Calculated properties

With BEEF-vdW, we obtain for AuPt3La4 (Pmm2, #25) a density of states within about 0.4 eV of the Fermi level of 0.805 states/eV per atom. Calculations on the (1 1 0) GaRhFeZr surface (F-43m, #216) (6.5 Å slab) with r2SCAN yield a density of states within about 0.2 eV of the Fermi level of 0.747 states/eV per atom, a spin polarisation near the Fermi level of -23.42 % and a largest spin moment on one atom of 2.637 μB. Calculations on the (0 0 1) La3PSe2 surface (Immm, #71) (6.4 Å slab) with HSEsol yield a density of states within about 0.2 eV of the Fermi level of 0.287 states/eV per atom. With WC, we obtain for the (0 1 0) Ni3W4 surface (Cm, #8) (4.0 Å slab) (remark: doubtful: the cell's symmetry or starting geometry may have kept it from a lower structure) a density of states within about 0.2 eV of the Fermi level of 1.321 states/eV per atom. Calculations on the (1 1 0) Rh3MnZr4 surface (P4/mmm, #123) (9.1 Å slab) with PBEsol yield a surface energy of 1.84 J/m². With PBEsol, we obtain for the (1 1 0) RuPu surface (Pm-3m, #221) (11.7 Å slab) (remark: doubtful) a mean distance to the nearest neighbour of 2.772 Å, a distance between the film's outermost nuclei of 9.629 Å and a shortest distance between two atoms of 2.612 Å. With rev-vdW-DF2, we obtain for BiSc3Se4TeS (Cm, #8) a formation energy of -1.29 eV per atom. Calculations on TaHfC2 (P4/nmm, #129) with MACE-MPA-0 (machine-learned potential) yield a volume of 11.8 Å³ per atom. Calculations on Sn2AgPd2 (P-3m1, #164) with r2SCAN yield a density of states within about 0.2 eV of the Fermi level of 0.291 states/eV per atom. With MS0, we obtain for Te at the S position (Te_S) in CuKS (Pnma, #62) (sublattice concentration 1/8) (remark: doubtful: it includes the strain energy of another functional's geometry) a substitution energy of 0.89 eV. With HISS, we obtain for Sr2Au3Sn4Ge (C222) a density of states within about 0.4 eV of the Fermi level of 0.272 states/eV per atom. Calculations on CuPt7Ni (Imm2, #44) with PBEsol yield a formation energy of -0.04 eV per atom. Calculations on InGaP2 (P-4m2) with PBEsol yield a calculated widest gap near the Fermi level of 0.943 eV and a calculated gap between filled and empty levels of 0.943 eV. In the lab, InGaP2 (phase not stated) shows a band gap of 1.86 eV (lattice-matched to GaAs; varies with ordering). With r²SCAN+SOC, we obtain for Pt6Te7I (R3m, #160) (widely separated impurity pair) a density of states within about 0.4 eV of the Fermi level of 0.355 states/eV per atom. With PET-MAD-S 1.6+D3(BJ) (machine-learned potential), we obtain for Hg at the In position (Hg_In) in In2AgNaTe4 (I-42m, #121) (sublattice concentration 1/8) a substitution energy of 1.19 eV. Calculations on Ni at the Zn position (Ni_Zn) (next to 4 Ge and 8 Pt) in Zn2Pt4MgGe (P4/mmm, #123) (12.5% Ni substitution) with r2SCAN yield a density of states within about 0.4 eV of the Fermi level of 0.263 states/eV per atom. Calculations on the (0 1 0) ZrScGe4 surface (Amm2, #38) (7.6 Å slab) with PET-MAD-S 1.6 (machine-learned potential) yield a surface energy of 1.61 J/m². With PET-OMAD-S+D3(BJ) (machine-learned potential), we obtain for Mg3V2O8 (R-3m) a volume of 10.7 Å³ per atom. Calculations on the (0 1 0) CuPbF4 surface (C2/m, #12) (5.7 Å slab) with PBEsol yield a mean distance to the nearest neighbour of 1.973 Å, a distance between the film's outermost nuclei of 4.729 Å and a shortest distance between two atoms of 1.860 Å. With LDA+U, we obtain for the (1 1 0) AlCo2Ta2Sb surface (I-42d, #122) (10.2 Å slab) (remark: doubtful: it includes the strain energy of another functional's geometry) a surface energy of 2.62 J/m². With LDA, we obtain for the (11-20) Zn2AgAu2Sr surface (P-3m1, #164) (8.9 Å slab) a work function of 3.53 eV. Calculations on vanadium at the Co position (6-fold site) in Co7Hf4Ge6 (Im-3m, #229) (14.3% V substitution) with PBEsol (remark: doubtful: the average over energy may be far from the value at the Fermi level itself, and can even change the other way) yield a density of states within about 0.4 eV of the Fermi level of 0.753 states/eV per atom. Calculations on Sn6CuAu3Pd2 (P-3m1, #164) with PET-OMat-S (machine-learned potential) yield a shear modulus (Hill average) of 20.44 GPa, a Young's modulus (Hill average) of 56.46 GPa, an elastic constant C11 of 94.01 GPa, an elastic constant C12 of 71.17 GPa, an elastic constant C13 of 64.35 GPa and an elastic constant C33 of 132.6 GPa. Calculations on As substituting for P in BaIr8P4 (P-1) (1 in 8) with PBEsol yield a substitution energy of 1.09 eV. Calculations on Bi substituting for Se (site 1 of 2) in CdZn5S4Se2 (Pm) (1 in 4) with PBEsol (remark: doubtful) yield a net spin moment of the cell of 0.107 μB and a largest spin moment on one atom of 0.025 μB. With PBEsol, we obtain for the neutral Al vacancy (V_Al) in Al2GaInN4 (I-42m, #121) (32-atom supercell) a calculated widest gap near the Fermi level of 1.010 eV and a calculated gap between filled and empty levels of 0.000 eV. With MS-PBEl, we obtain for BiNi2LaSb (P4/nmm, #129) a density of states within about 0.2 eV of the Fermi level of 0.479 states/eV per atom. Calculations on the (11-20) Al2Pt4LaMg surface (R-3m, #166) (6.4 Å slab) with r²SCAN+rVV10 yield a work function of 4.08 eV. With r2SCAN, we obtain for Sr at the La position (Sr_La) in LaBaNO (R3m, #160) (sublattice concentration 1/7) (remark: doubtful) a net spin moment of the cell of 1 μB. With HISS, we obtain for Sn4CuAuCo2 (P-3m1, #164) a density of states within about 0.2 eV of the Fermi level of 0.401 states/eV per atom. With OFR2, we obtain for Cd at the Au position (Cd_Au) (5-fold site) in CuAu3Ba2As4 (C222, #21) (sublattice concentration 1/9) a density of states within about 0.4 eV of the Fermi level of 0.361 states/eV per atom. Calculations on the neutral Ga vacancy (V_Ga) in GaIn6 (C2/m, #12) (28-atom supercell) with r2SCAN yield a density of states within about 0.4 eV of the Fermi level of 0.467 states/eV per atom.